DFT results

rupture of the Si–N linkage of the Si(NH₂)₂-NH moiety in a ring-shaped silicon nitride model cluster, Si(NH₂)₂NH(SiH₂NH), by H₃PO₄ in water, 3 extra explicit H2O, [etchant] = 1 M, direct, adduct-free alternative to the lowest pathway found
functional: ωB97M-V/SMD//B3LYP-D4
remark: this method missed its lab check; rough, as a constrained structure stands in for a saddle; ωB97M-V's Si-N barriers are far below those from measured etch rates
overall free-energy barrier ΔG‡ (25 °C, largest climb from the reactants or any earlier minimum): 14.0 kJ/mol

breaking of the Si–O bond by aqueous HF in a Si(NH₂)₃-OSiH₃ cluster representing silicon oxynitride, 1 M etchant, 3 more waters treated explicitly, associative channel, distinct from the lowest-lying path found
functional: ωB97M-V/C-PCM//B3LYP-D4
remark: this method missed its lab check
overall free-energy barrier ΔG‡ (25 °C, largest climb from the reactants or any earlier minimum): 81.9 kJ/mol

aqueous cleavage of the Si-O bond of Si(OH)3-OSO2OH (a cluster model of SiO2 in sulfuric acid) by water, alternative associative route rather than the lowest found, in neat water with 3 additional explicit waters
functional: ωB97M-V/SMD//B3LYP-D4
remark: this method missed its lab check
overall free-energy barrier ΔG‡ (25 °C, largest climb from the reactants or any earlier minimum): 47.1 kJ/mol

cleavage of the Si–O bond by aqueous F⁻ in the Si(OSiH₃)(OH)₂-OSiH₃ cluster model of SiO₂, 1 M etchant, 3 more waters treated explicitly, associative channel
functional: ωB97M-V/SMD//B3LYP-D4
remark: this method missed its lab check
overall free-energy barrier ΔG‡ (25 °C, largest climb from the reactants or any earlier minimum): 66.3 kJ/mol
log10 of the Eyring rate constant per bond (s⁻¹) at 25 °C and 1 M etchant: 1.2
dilute-limit log k at 25 °C (k = second-order Eyring rate constant per bond in M⁻¹ s⁻¹): 1.2

wet-etch step in which HF in water breaks the Zr-O bond of the ZrO₂ cluster model Zr(OH)₃-OZr(OH)₃, 3 additional explicit waters, etchant concentration 1 mol L⁻¹, via initial coordination of the entering ligand to the metal, not the lowest route located
functional: ωB97M-V/C-PCM//B3LYP-D4
remark: this method missed its lab check; the metal has fewer neighbors than in many solids, so may react far more easily than its film; the metal may hold too few waters; ωB97M-V's barriers on metals are below measured ones; forms with a further bridge, which can be much lower, were left out
overall free-energy barrier ΔG‡ (25 °C, largest climb from the reactants or any earlier minimum): 66.2 kJ/mol

the aqueous cleavage of the Si-O bond of Si(OH)3-OSn(OH)3 (a cluster model of a silicate of Sn) by water, 3 further explicit waters, in pure water, an alternative to the lowest path found, associative path
functional: LC-ωPBE-D3(BJ)/SMD//B3LYP-D4
remark: this method missed its lab check; the metal has fewer neighbors than in many solids, so may react far more easily than its film; the metal may hold too few waters; forms with a further bridge, which can be much lower, were left out
overall free-energy barrier ΔG‡ (25 °C, largest climb from the reactants or any earlier minimum): 63.3 kJ/mol

the aqueous cleavage of the Si-Si bond of Si(AsH2)(SiH3)(OH)-SiH3 (a cluster model of silicon with arsenic) by water, 3 further explicit waters, in pure water, direct path with no adduct
functional: r²SCAN-D4/SMD//B3LYP-D4
remark: this method missed its lab check
overall free-energy barrier ΔG‡ (25 °C, largest climb from the reactants or any earlier minimum): 105.9 kJ/mol
log10 of the per-bond transition state theory rate in s⁻¹ at 25 °C in pure H2O: -5.8

aqueous cleavage of the Si-Si bond of SiH2(OH)-SiH2BH3⁻ (a cluster model of boron-doped silicon) by water, in neat water with 3 additional explicit waters, direct route without adduct formation
functional: ωB97M-V/SMD//B3LYP-D4
remark: this method missed its lab check
overall free-energy barrier ΔG‡ (25 °C, largest climb from the reactants or any earlier minimum): 176.7 kJ/mol
log10 of the per-bond transition state theory rate in s⁻¹ at 25 °C in pure H2O: -18.2

aqueous hydrolysis of the Si-N bond of Si(NHSiH₃)₂F-NHSiH₃ (Si3N4 cluster model) assisted by ethylenediamine (EDA), 1 M etchant, 3 more waters treated explicitly, associative channel, distinct from the lowest-lying path found
functional: LC-ωPBE-D3(BJ)/SMD//B3LYP-D4
remark: this method missed its lab check; ωB97M-V's Si-N barriers are far below those from measured etch rates
overall free-energy barrier ΔG‡ (25 °C, largest climb from the reactants or any earlier minimum): 49.4 kJ/mol

cleavage of the Si–O bond of Si(OH)₂F-OH by HF in the presence of H₃O⁺ in water, 3 extra explicit H2O, [preassociated etchant] = 1 M, associative mechanism
functional: DLPNO-CCSD(T)/CBS//B3LYP-D4 plus ωB97M-V/SMD solvation
remark: this method missed its lab check
overall free-energy barrier ΔG‡ (25 °C, largest climb from the reactants or any earlier minimum): 52.1 kJ/mol
common logarithm of the transition-state theory (TST) rate per bond per second with 1 molar pre-associated etchant at 25 °C: 3.7

splitting of the Ge-Ge bond by HF under aqueous conditions in the Ge(GeH₃)(OH)₂-GeH₃ cluster representing germanium, 1 M etchant, 3 more waters treated explicitly, associative channel
functional: PBE0-D3(BJ)/SMD//B3LYP-D4
remark: this method missed its lab check; ωB97M-V's barriers for Ge and SiGe are far above those from measured etch rates
overall free-energy barrier ΔG‡ (25 °C, largest climb from the reactants or any earlier minimum): 127.1 kJ/mol
log10 of the Eyring rate constant per bond (s⁻¹) at 25 °C and 1 M etchant: -9.5

the aqueous cleavage of the Si-O bond of Si(OSiH3)2(OCH3)-OSiH3 (a cluster model of SiO2) by HF, 3 further explicit waters, etchant at 1 mol/L, associative path
functional: r²SCAN-D4/SMD//B3LYP-D4
remark: this method missed its lab check
overall free-energy barrier ΔG‡ (25 °C, largest climb from the reactants or any earlier minimum): 58.8 kJ/mol
log10 of the Eyring rate constant per bond (s⁻¹) at 25 °C and 1 M etchant: 2.5

the aqueous oxidation of the Si-Si bond of SiH2(SiH3)-SiH3 (a cluster model of silicon) by ClO⁻, 3 further explicit waters, etchant at 1 mol/L, an alternative to the lowest path found, one-step oxidation
functional: ωB97M-V/SMD//B3LYP-D4
remark: this method missed its lab check
overall free-energy barrier ΔG‡ (25 °C, largest climb from the reactants or any earlier minimum): 61.0 kJ/mol

Si–O bond cleavage in Si(OH)₃-OSi(OH)₃ (a cluster model of SiO₂) by OH⁻ in aqueous solution, 1 M etchant, 3 more waters treated explicitly, associative channel
functional: DLPNO-CCSD(T)/CBS//B3LYP-D4 plus ωB97M-V/SMD solvation
remark: this method missed its lab check
overall free-energy barrier ΔG‡ (25 °C, largest climb from the reactants or any earlier minimum): 46.2 kJ/mol
log10 of the Eyring rate constant per bond (s⁻¹) at 25 °C and 1 M etchant: 4.7

aqueous cleavage of the Si-P bond of SiH2(OH)-PH2 (a cluster model of phosphorus-doped silicon) by HF, 1 M etchant, 3 more waters treated explicitly, associative channel, distinct from the lowest-lying path found
functional: ωB97M-V/SMD//B3LYP-D4
remark: this method missed its lab check
overall free-energy barrier ΔG‡ (25 °C, largest climb from the reactants or any earlier minimum): 59.8 kJ/mol

aqueous cleavage of the Si-H bond of Si(AsH2)(SiH3)(OH)-H (a cluster model of silicon with arsenic) by HF, 1 M etchant, 3 more waters treated explicitly, associative channel
functional: PBE0-D3(BJ)/SMD//B3LYP-D4
remark: this method missed its lab check
overall free-energy barrier ΔG‡ (25 °C, largest climb from the reactants or any earlier minimum): 58.4 kJ/mol
log10 of the Eyring rate constant per bond (s⁻¹) at 25 °C and 1 M etchant: 2.6

breaking of the Si–O bond by aqueous HF in a Si(OSiH₃)₂(NH₂)-OSiH₃ cluster representing silicon oxynitride, 1 M etchant, 3 more waters treated explicitly, associative channel, distinct from the lowest-lying path found
functional: LC-ωPBE-D3(BJ)/SMD//B3LYP-D4
remark: this method missed its lab check; the vibrations don't confirm a saddle
overall free-energy barrier ΔG‡ (25 °C, largest climb from the reactants or any earlier minimum): 41.1 kJ/mol

aqueous cleavage of the Si-Cl bond of Si(OSiH3)3-Cl (a cluster model of SiO2 with leftover Cl) by HF, 1 M etchant, 3 more waters treated explicitly, associative channel, distinct from the lowest-lying path found
functional: r²SCAN-D4/SMD//B3LYP-D4
remark: this method missed its lab check
overall free-energy barrier ΔG‡ (25 °C, largest climb from the reactants or any earlier minimum): 48.8 kJ/mol

aqueous Ga–As oxidation reaction between H₂O₂ and the Ga(OH)₂(H₂O)–AsH₂ molecular cluster model of GaAs, no further explicit waters, etchant at 1 mol/L, an alternative to the lowest path found, multistep oxidation
functional: ωB97M-V/SMD//B3LYP-D4
remark: this method missed its lab check; probably too high, as this functional overestimates saddles with a long O-O bond; the metal has fewer neighbors than in many solids, so may react far more easily than its film; the metal may hold too few waters; ωB97M-V's barriers on metals are below measured ones
overall free-energy barrier ΔG‡ (25 °C, largest climb from the reactants or any earlier minimum): 127.1 kJ/mol

the aqueous cleavage of the Si-O bond of Si(OH)-O at a corner of the cage Si4O6, whose other corners bear H (a cluster model of SiO2) by OH⁻, 3 further explicit waters, etchant at 1 mol/L, associative path
functional: PBE0-D3(BJ)/SMD//B3LYP-D4
remark: this method missed its lab check
overall free-energy barrier ΔG‡ (25 °C, largest climb from the reactants or any earlier minimum): 64.5 kJ/mol
log10 of the Eyring rate constant per bond (s⁻¹) at 25 °C and 1 M etchant: 1.5

the aqueous cleavage of the Si-O bond of SiF3-OSi(OH)3 (a cluster model of SiO2) by H3PO4 with H3O⁺, 3 further explicit waters, etchant at 1 mol/L, its parts already together, associative path
functional: LC-ωPBE-D3(BJ)/SMD//B3LYP-D4
remark: this method missed its lab check
overall free-energy barrier ΔG‡ (25 °C, largest climb from the reactants or any earlier minimum): 49.2 kJ/mol
common logarithm of the transition-state theory (TST) rate per bond per second with 1 molar pre-associated etchant at 25 °C: 4.2

wet-etch step in which H₃PO₄ in water breaks the Ge-O bond of the GeO₂ cluster model GeF₃-OGe(OH)₃, 1 M etchant, 3 more waters treated explicitly, associative channel
functional: LC-ωPBE-D3(BJ)/SMD//B3LYP-D4
remark: this method missed its lab check
overall free-energy barrier ΔG‡ (25 °C, largest climb from the reactants or any earlier minimum): 49.0 kJ/mol
log10 of the Eyring rate constant per bond (s⁻¹) at 25 °C and 1 M etchant: 4.2

the aqueous cleavage of the Si-Ge bond of SiH2(OH)-Ge(GeH3)3 (a cluster model of SiGe) by HF, 3 further explicit waters, etchant at 1 mol/L, associative path
functional: ωB97M-V/C-PCM//B3LYP-D4
remark: this method missed its lab check; ωB97M-V's barriers for Ge and SiGe are far above those from measured etch rates
overall free-energy barrier ΔG‡ (25 °C, largest climb from the reactants or any earlier minimum): 69.8 kJ/mol
log10 of the Eyring rate constant per bond (s⁻¹) at 25 °C and 1 M etchant: 0.6

cleavage of the Si–C bond in Si(OH)₃-C(SiH₃)₃ (model cluster for SiC or SiCO) by aqueous OH⁻, 1 M etchant, 3 more waters treated explicitly, associative channel
functional: LC-ωPBE-D3(BJ)/SMD//B3LYP-D4
remark: this method missed its lab check
overall free-energy barrier ΔG‡ (25 °C, largest climb from the reactants or any earlier minimum): 72.2 kJ/mol
log10 of the Eyring rate constant per bond (s⁻¹) at 25 °C and 1 M etchant: 0.1